Simulation summary

compound & space group & method & b-axis refractive index at 589 nm & index of refraction at 10° to the a-axis for a wavelength of 589 nm & principal refractive index at 589 nm (axis inclined 13° to c) \\
\hline
C17H18O4S & P21 & r2SCAN+rVV10 shifted to the HSE06 gap & 1.66 & 1.76 & 1.87 \\